Relaxed structures from a DFT study of Sn on Mo's site at the ⟨100⟩ edge dislocation in Mo (Im-3m)

They can include metastable forms and reference structures, such as a clean host or a free molecule. Learned potentials proposed many of the starting structures, and made any amorphous part.

The defect in the dipole's cell (Mo587Sn), relaxed in PBEsol with the first 382 atoms held:
588
Lattice="33.1361 0 0 0.0801 30.9729 2.2131 0 0 8.8525" pbc="T T T"
Mo 2.434 0.115 2.214
Mo 15.677 0.063 2.215
Mo 5.752 0.269 2.214
Mo 12.323 0.321 2.215
Mo 9.05 0.395 2.215
Mo 23.997 1.814 2.214
Mo 20.755 1.873 2.214
Mo 27.247 1.895 2.215
Mo 30.522 2.029 2.214
Mo 17.471 2.063 2.214
Mo 0.67 2.172 2.214
Mo 3.99 2.324 2.214
Mo 14.122 2.3 2.215
Mo 7.349 2.524 2.214
Mo 10.694 2.629 2.215
Mo 22.416 4.029 2.215
Mo 25.617 4.036 2.215
Mo 19.206 4.133 2.215
Mo 28.83 4.128 2.214
Mo 15.973 4.303 2.215
Mo 32.056 4.253 2.214
Mo 2.166 4.386 2.214
Mo 5.458 4.538 2.214
Mo 12.685 4.525 2.216
Mo 8.857 4.796 2.215
Mo 24.039 6.228 2.215
Mo 20.884 6.273 2.215
Mo 27.196 6.273 2.215
Mo 17.724 6.394 2.215
Mo 30.359 6.372 2.214
Mo 0.39 6.494 2.215
Mo 3.573 6.622 2.215
Mo 11.289 6.626 2.218
Mo 14.548 6.554 2.215
Mo 6.757 6.777 2.215
Mo 19.416 8.543 2.215
Mo 22.511 8.459 2.215
Mo 25.614 8.457 2.215
Mo 28.721 8.528 2.214
Mo 31.82 8.642 2.214
Mo 16.344 8.687 2.215
Mo 1.76 8.773 2.214
Mo 13.34 8.846 2.216
Mo 4.787 8.926 2.214
Mo 7.712 9.121 2.216
Mo 10.466 9.086 2.216
Mo 21.018 10.728 2.215
Mo 24.078 10.677 2.214
Mo 27.144 10.715 2.214
Mo 30.202 10.817 2.214
Mo 17.98 10.856 2.215
Mo 0.104 10.951 2.214
Mo 14.979 11.032 2.215
Mo 3.113 11.105 2.214
Mo 12.019 11.245 2.215
Mo 6.087 11.284 2.215
Mo 9.059 11.44 2.216
Mo 31.664 13.139 2.214
Mo 16.539 13.212 2.215
Mo 1.531 13.295 2.214
Mo 13.554 13.409 2.215
Mo 4.524 13.46 2.214
Mo 7.526 13.598 2.215
Mo 10.556 13.59 2.215
Mo 33.128 15.487 2.214
Mo 2.993 15.645 2.214
Mo 15.066 15.583 2.214
Mo 6.005 15.781 2.215
Mo 9.036 15.83 2.215
Mo 12.066 15.757 2.214
Mo 1.456 17.835 2.215
Mo 13.58 17.935 2.214
Mo 4.477 17.969 2.215
Mo 10.555 18.044 2.214
Mo 7.514 18.054 2.215
Mo 2.918 20.157 2.215
Mo 12.102 20.246 2.214
Mo 5.977 20.26 2.215
Mo 9.043 20.297 2.214
Mo 4.4 22.446 2.214
Mo 7.506 22.517 2.214
Mo 10.61 22.515 2.213
Mo 2.761 24.602 2.214
Mo 5.925 24.702 2.214
Mo 9.081 24.747 2.214
Mo 12.236 24.702 2.214
Mo 1.064 26.721 2.214
Mo 4.29 26.847 2.214
Mo 13.915 26.841 2.214
Mo 7.504 26.938 2.214
Mo 10.705 26.945 2.214
Mo 32.45 28.802 2.214
Mo 2.599 28.945 2.214
Mo 15.65 28.911 2.214
Mo 5.874 29.08 2.214
Mo 12.366 29.101 2.214
Mo 9.124 29.161 2.214
Mo 17.444 30.911 2.214
Mo 30.687 30.859 2.214
Mo 0.778 0.038 4.427
Mo 4.091 0.192 4.427
Mo 13.983 0.196 4.428
Mo 7.407 0.346 4.428
Mo 10.68 0.395 4.428
Mo 22.375 1.824 4.427
Mo 25.617 1.842 4.427
Mo 19.115 1.961 4.427
Mo 28.881 1.958 4.428
Mo 32.161 2.1 4.427
Mo 2.322 2.247 4.427
Mo 15.801 2.174 4.428
Mo 5.661 2.414 4.427
Mo 12.339 2.514 4.428
Mo 9 2.595 4.428
Mo 24.013 4.018 4.428
Mo 20.811 4.069 4.428
Mo 27.222 4.077 4.428
Mo 17.583 4.215 4.428
Mo 30.44 4.188 4.428
Mo 0.538 4.319 4.428
Mo 14.342 4.405 4.428
Mo 3.791 4.456 4.427
Mo 7.144 4.661 4.428
Mo 10.455 4.899 4.429
Mo 22.459 6.238 4.428
Mo 25.615 6.241 4.428
Mo 19.301 6.326 4.428
Mo 28.774 6.317 4.427
Mo 31.938 6.432 4.428
Mo 16.128 6.475 4.428
Mo 1.97 6.557 4.427
Mo 12.932 6.615 4.43
Mo 5.148 6.69 4.428
Mo 8.415 6.878 4.427
Mo 24.06 8.447 4.428
Mo 20.96 8.493 4.428
Mo 27.167 8.486 4.428
Mo 17.872 8.609 4.428
Mo 30.271 8.582 4.427
Mo 0.225 8.705 4.427
Mo 3.281 8.844 4.428
Mo 14.824 8.769 4.429
Mo 11.86 8.926 4.429
Mo 6.259 9.002 4.428
Mo 9.098 9.301 4.43
Mo 22.546 10.692 4.428
Mo 25.611 10.685 4.427
Mo 19.496 10.786 4.428
Mo 28.675 10.76 4.427
Mo 16.474 10.94 4.428
Mo 31.725 10.88 4.427
Mo 1.613 11.026 4.427
Mo 13.495 11.123 4.428
Mo 4.602 11.191 4.428
Mo 7.555 11.398 4.428
Mo 10.557 11.389 4.429
Mo 0.031 13.216 4.427
Mo 15.046 13.31 4.428
Mo 3.028 13.378 4.427
Mo 6.022 13.54 4.428
Mo 12.062 13.508 4.428
Mo 9.043 13.622 4.428
Mo 1.492 15.567 4.427
Mo 4.498 15.715 4.428
Mo 13.567 15.676 4.427
Mo 7.518 15.821 4.428
Mo 10.553 15.811 4.428
Mo 2.965 17.906 4.428
Mo 5.994 18.022 4.428
Mo 12.071 18.002 4.427
Mo 9.035 18.062 4.428
Mo 4.446 20.214 4.428
Mo 7.51 20.289 4.427
Mo 10.575 20.283 4.427
Mo 2.85 22.392 4.428
Mo 5.954 22.488 4.427
Mo 9.06 22.527 4.427
Mo 12.161 22.481 4.427
Mo 4.346 24.657 4.427
Mo 7.506 24.734 4.427
Mo 10.661 24.736 4.427
Mo 2.68 26.786 4.427
Mo 5.898 26.898 4.427
Mo 12.31 26.905 4.427
Mo 9.107 26.956 4.427
Mo 0.96 28.874 4.427
Mo 4.24 29.016 4.427
Mo 14.005 29.014 4.428
Mo 7.503 29.132 4.427
Mo 10.745 29.151 4.428
Mo 32.342 30.936 4.427
Mo 2.434 0.115 6.641
Mo 15.677 0.063 6.641
Mo 5.753 0.269 6.64
Mo 12.323 0.321 6.641
Mo 9.05 0.395 6.641
Mo 23.997 1.814 6.641
Mo 20.755 1.873 6.64
Mo 27.247 1.895 6.641
Mo 30.522 2.029 6.641
Mo 17.471 2.063 6.641
Mo 0.67 2.172 6.641
Mo 3.99 2.324 6.64
Mo 14.122 2.3 6.641
Mo 7.349 2.524 6.641
Mo 10.694 2.629 6.641
Mo 22.416 4.029 6.641
Mo 25.617 4.036 6.641
Mo 19.206 4.133 6.641
Mo 28.83 4.128 6.641
Mo 15.973 4.303 6.641
Mo 32.056 4.253 6.641
Mo 2.166 4.386 6.641
Mo 5.458 4.538 6.64
Mo 12.685 4.525 6.642
Mo 8.857 4.797 6.641
Mo 24.039 6.228 6.641
Mo 20.884 6.273 6.641
Mo 27.196 6.273 6.641
Mo 17.724 6.394 6.641
Mo 30.359 6.372 6.64
Mo 0.39 6.494 6.641
Mo 3.573 6.622 6.641
Mo 11.289 6.626 6.643
Mo 14.548 6.554 6.642
Mo 6.757 6.777 6.641
Mo 19.416 8.543 6.641
Mo 22.511 8.459 6.641
Mo 25.614 8.457 6.641
Mo 28.721 8.528 6.641
Mo 31.82 8.642 6.64
Mo 16.344 8.687 6.642
Mo 1.76 8.773 6.64
Mo 13.34 8.846 6.643
Mo 4.787 8.926 6.641
Mo 7.712 9.121 6.642
Mo 10.466 9.086 6.643
Mo 21.018 10.728 6.641
Mo 24.078 10.677 6.641
Mo 27.144 10.715 6.64
Mo 30.202 10.817 6.64
Mo 17.98 10.856 6.641
Mo 0.104 10.951 6.64
Mo 14.979 11.032 6.641
Mo 3.113 11.105 6.64
Mo 12.019 11.245 6.641
Mo 6.087 11.284 6.641
Mo 9.059 11.44 6.642
Mo 31.664 13.139 6.64
Mo 16.539 13.212 6.641
Mo 1.531 13.295 6.64
Mo 13.554 13.409 6.641
Mo 4.524 13.46 6.64
Mo 7.526 13.598 6.641
Mo 10.556 13.59 6.641
Mo 33.128 15.487 6.64
Mo 2.993 15.645 6.641
Mo 15.066 15.583 6.64
Mo 6.005 15.781 6.641
Mo 9.036 15.83 6.641
Mo 12.066 15.757 6.641
Mo 1.456 17.835 6.641
Mo 13.58 17.935 6.64
Mo 4.477 17.969 6.641
Mo 10.555 18.044 6.64
Mo 7.514 18.054 6.641
Mo 2.918 20.157 6.641
Mo 12.102 20.246 6.64
Mo 5.977 20.26 6.641
Mo 9.043 20.297 6.64
Mo 4.4 22.446 6.641
Mo 7.506 22.517 6.64
Mo 10.61 22.515 6.64
Mo 2.761 24.602 6.641
Mo 5.925 24.702 6.64
Mo 9.081 24.747 6.64
Mo 12.236 24.702 6.64
Mo 1.064 26.721 6.64
Mo 4.29 26.847 6.64
Mo 13.915 26.841 6.64
Mo 7.504 26.938 6.64
Mo 10.705 26.945 6.64
Mo 32.45 28.802 6.641
Mo 2.599 28.945 6.64
Mo 15.65 28.911 6.64
Mo 5.874 29.08 6.64
Mo 12.366 29.101 6.641
Mo 9.124 29.161 6.64
Mo 17.444 30.911 6.64
Mo 30.687 30.859 6.641
Mo 0.778 0.038 8.854
Mo 4.091 0.192 8.854
Mo 13.983 0.196 8.854
Mo 7.407 0.346 8.854
Mo 10.68 0.395 8.855
Mo 22.375 1.824 8.854
Mo 25.617 1.842 8.854
Mo 19.115 1.961 8.854
Mo 28.881 1.958 8.855
Mo 32.161 2.1 8.854
Mo 2.322 2.247 8.854
Mo 15.801 2.174 8.855
Mo 5.661 2.414 8.854
Mo 12.339 2.514 8.855
Mo 9 2.595 8.855
Mo 24.013 4.018 8.855
Mo 20.811 4.069 8.854
Mo 27.222 4.077 8.854
Mo 17.583 4.215 8.854
Mo 30.44 4.188 8.854
Mo 0.538 4.319 8.854
Mo 14.341 4.405 8.855
Mo 3.791 4.456 8.854
Mo 7.144 4.661 8.855
Mo 10.456 4.897 8.856
Mo 22.459 6.238 8.855
Mo 25.615 6.241 8.855
Mo 19.301 6.326 8.855
Mo 28.774 6.317 8.854
Mo 31.938 6.432 8.855
Mo 16.128 6.475 8.855
Mo 1.97 6.557 8.854
Mo 12.932 6.615 8.857
Mo 5.148 6.69 8.855
Mo 8.415 6.878 8.854
Mo 24.06 8.447 8.855
Mo 20.96 8.493 8.855
Mo 27.167 8.486 8.854
Mo 17.872 8.609 8.855
Mo 30.271 8.582 8.854
Mo 0.225 8.705 8.854
Mo 3.281 8.844 8.854
Mo 14.824 8.769 8.856
Mo 11.86 8.926 8.856
Mo 6.259 9.002 8.855
Mo 9.098 9.301 8.856
Mo 22.546 10.692 8.854
Mo 25.611 10.685 8.854
Mo 19.496 10.786 8.855
Mo 28.675 10.76 8.854
Mo 16.474 10.94 8.855
Mo 31.725 10.88 8.854
Mo 1.613 11.026 8.854
Mo 13.495 11.123 8.855
Mo 4.602 11.192 8.854
Mo 7.555 11.398 8.854
Mo 10.557 11.389 8.855
Mo 0.031 13.216 8.854
Mo 15.046 13.31 8.855
Mo 3.028 13.378 8.854
Mo 6.022 13.54 8.855
Mo 12.062 13.508 8.855
Mo 9.043 13.622 8.855
Mo 1.492 15.567 8.854
Mo 4.498 15.715 8.855
Mo 13.567 15.676 8.854
Mo 7.518 15.821 8.855
Mo 10.553 15.811 8.854
Mo 2.965 17.906 8.854
Mo 5.994 18.022 8.855
Mo 12.071 18.002 8.854
Mo 9.035 18.062 8.854
Mo 4.446 20.214 8.854
Mo 7.51 20.289 8.854
Mo 10.575 20.283 8.854
Mo 2.85 22.392 8.854
Mo 5.954 22.488 8.854
Mo 9.06 22.527 8.854
Mo 12.161 22.481 8.854
Mo 4.346 24.657 8.854
Mo 7.506 24.734 8.854
Mo 10.661 24.736 8.853
Mo 2.68 26.786 8.854
Mo 5.898 26.898 8.854
Mo 12.31 26.905 8.854
Mo 9.107 26.956 8.854
Mo 0.96 28.874 8.854
Mo 4.24 29.016 8.854
Mo 14.005 29.014 8.854
Mo 7.503 29.132 8.854
Mo 10.745 29.151 8.854
Mo 32.342 30.936 8.854
Mo 22.569 12.927 2.214
Mo 25.61 12.922 2.214
Mo 19.542 13.031 2.216
Mo 28.645 13.007 2.215
Mo 24.09 15.141 2.215
Mo 21.058 15.208 2.211
Mo 27.118 15.203 2.21
Mo 30.128 15.334 2.214
Mo 18.054 15.379 2.215
Mo 22.569 17.369 2.215
Mo 25.595 17.382 2.216
Mo 19.564 17.543 2.21
Mo 28.592 17.527 2.211
Mo 31.587 17.681 2.214
Mo 16.579 17.754 2.213
Mo 24.069 19.533 2.213
Mo 21.09 19.676 2.221
Mo 27.03 19.71 2.223
Mo 18.131 19.923 2.209
Mo 30.001 19.877 2.21
Mo 33.013 20.023 2.215
Mo 15.134 20.114 2.214
Mo 19.766 22.092 2.204
Mo 28.33 22.069 2.203
Mo 31.359 22.201 2.212
Mo 1.302 22.33 2.214
Mo 16.762 22.279 2.211
Mo 13.702 22.431 2.213
Mo 21.773 24.197 2.234
Mo 26.347 24.266 2.223
Mo 18.561 24.405 2.212
Mo 29.562 24.352 2.209
Mo 32.735 24.477 2.215
Mo 15.394 24.58 2.214
Mo 23.874 26.073 2.179
Mo 20.496 26.411 2.222
Mo 27.733 26.449 2.229
Mo 30.969 26.587 2.215
Mo 17.165 26.663 2.214
Mo 22.373 28.413 2.212
Mo 25.724 28.395 2.208
Mo 19.011 28.67 2.214
Mo 29.153 28.66 2.222
Mo 24.072 30.565 2.211
Mo 20.788 30.684 2.215
Mo 27.355 30.697 2.219
Mo 22.631 21.794 2.27
Mo 25.417 21.884 2.285
Mo 24.09 12.91 4.427
Mo 21.053 12.969 4.428
Mo 27.129 12.957 4.427
Mo 18.036 13.112 4.428
Mo 30.157 13.07 4.427
Mo 22.573 15.158 4.427
Mo 25.606 15.157 4.427
Mo 19.554 15.284 4.428
Mo 28.623 15.265 4.427
Mo 31.627 15.41 4.427
Mo 16.56 15.481 4.427
Mo 21.059 17.444 4.427
Mo 24.081 17.367 4.427
Mo 27.099 17.447 4.427
Mo 18.07 17.646 4.427
Mo 30.09 17.604 4.428
Mo 33.088 17.759 4.428
Mo 15.082 17.851 4.427
Mo 22.565 19.56 4.426
Mo 25.562 19.597 4.428
Mo 19.611 19.812 4.427
Mo 28.515 19.797 4.428
Mo 31.504 19.95 4.428
Mo 16.637 20.024 4.426
Mo 1.395 20.092 4.428
Mo 13.621 20.187 4.427
Mo 24.017 21.717 4.427
Mo 21.209 21.955 4.426
Mo 26.879 21.997 4.427
Mo 29.837 22.134 4.428
Mo 18.273 22.181 4.425
Mo 32.893 22.267 4.428
Mo 15.24 22.362 4.427
Mo 24.669 24.228 4.426
Mo 20.169 24.294 4.425
Mo 27.967 24.299 4.427
Mo 31.15 24.415 4.428
Mo 1.182 24.54 4.427
Mo 16.995 24.495 4.427
Mo 13.82 24.649 4.427
Mo 22.289 26.231 4.425
Mo 26.009 26.351 4.427
Mo 29.356 26.522 4.427
Mo 18.826 26.554 4.426
Mo 32.593 26.654 4.427
Mo 15.541 26.759 4.427
Mo 24.074 28.332 4.427
Mo 20.723 28.524 4.426
Mo 27.464 28.563 4.428
Mo 30.81 28.731 4.428
Mo 17.329 28.793 4.427
Mo 22.441 30.6 4.427
Mo 25.704 30.602 4.427
Mo 19.121 30.791 4.427
Mo 29.021 30.783 4.428
Mo 22.569 12.927 6.64
Mo 25.61 12.922 6.64
Mo 19.542 13.031 6.639
Mo 28.645 13.007 6.638
Mo 24.09 15.141 6.639
Mo 21.058 15.208 6.644
Mo 27.118 15.202 6.644
Mo 30.128 15.335 6.641
Mo 18.054 15.378 6.64
Mo 22.569 17.369 6.639
Mo 25.595 17.383 6.638
Mo 19.564 17.543 6.644
Mo 28.592 17.527 6.644
Mo 31.587 17.681 6.641
Mo 16.579 17.754 6.64
Mo 24.069 19.533 6.64
Mo 21.09 19.676 6.632
Mo 27.03 19.71 6.632
Mo 18.131 19.924 6.643
Mo 30.001 19.877 6.646
Mo 33.014 20.022 6.641
Mo 15.134 20.114 6.64
Mo 22.631 21.791 6.582
Mo 25.417 21.886 6.571
Mo 19.765 22.093 6.647
Mo 31.359 22.201 6.643
Mo 1.302 22.33 6.641
Mo 16.762 22.279 6.642
Mo 13.701 22.431 6.64
Mo 21.775 24.197 6.615
Mo 26.347 24.267 6.631
Mo 18.56 24.405 6.639
Mo 29.562 24.352 6.646
Mo 32.735 24.477 6.639
Mo 15.394 24.58 6.638
Mo 20.496 26.411 6.631
Mo 27.735 26.449 6.625
Mo 30.969 26.587 6.639
Mo 17.165 26.663 6.64
Mo 22.373 28.414 6.641
Mo 25.725 28.396 6.647
Mo 19.01 28.67 6.638
Mo 29.154 28.66 6.634
Mo 24.073 30.566 6.643
Mo 20.788 30.683 6.638
Mo 27.355 30.697 6.637
Mo 28.33 22.069 6.652
Mo 23.875 26.07 6.676
Mo 24.09 12.913 8.853
Mo 21.052 12.967 8.854
Mo 27.129 12.956 8.853
Mo 18.037 13.115 8.854
Mo 30.156 13.072 8.853
Mo 22.572 15.156 8.854
Mo 25.608 15.156 8.853
Mo 19.551 15.278 8.854
Mo 28.627 15.261 8.853
Mo 31.631 15.409 8.853
Mo 16.557 15.482 8.854
Mo 24.082 17.342 8.853
Mo 21.063 17.443 8.853
Mo 27.093 17.45 8.853
Mo 18.074 17.646 8.853
Mo 30.085 17.604 8.854
Mo 33.086 17.76 8.854
Mo 15.083 17.852 8.853
Mo 22.577 19.553 8.853
Mo 25.548 19.594 8.853
Mo 19.622 19.825 8.853
Mo 28.502 19.804 8.854
Mo 16.642 20.026 8.853
Mo 31.498 19.951 8.854
Mo 1.393 20.092 8.854
Mo 13.623 20.187 8.853
Mo 21.27 21.959 8.853
Sn 24.008 21.964 8.853
Mo 26.799 22.019 8.854
Mo 29.814 22.131 8.854
Mo 18.293 22.183 8.851
Mo 32.89 22.266 8.853
Mo 15.242 22.363 8.853
Mo 20.17 24.292 8.852
Mo 27.982 24.301 8.853
Mo 31.151 24.414 8.854
Mo 1.183 24.539 8.853
Mo 16.996 24.494 8.853
Mo 13.82 24.649 8.853
Mo 24.573 24.583 8.853
Mo 22.137 26.243 8.852
Mo 26.148 26.411 8.853
Mo 29.369 26.527 8.854
Mo 18.818 26.554 8.852
Mo 32.595 26.651 8.854
Mo 15.541 26.758 8.853
Mo 24.067 28.319 8.853
Mo 20.698 28.534 8.853
Mo 27.532 28.598 8.853
Mo 30.819 28.732 8.854
Mo 17.328 28.794 8.853
Mo 22.44 30.597 8.853
Mo 25.705 30.601 8.854
Mo 19.118 30.794 8.853
Mo 29.029 30.788 8.854
